Calculated properties

## the insertion of AlF into H3SiH2Si-OH
CCSD(T) (PySCF, jul-cc-pV(D+d)Z) results
complex binding energy: 33.32 kJ/mol
barrier to insertion: 39.56 kJ/mol
reaction energy ΔE: -118.66 kJ/mol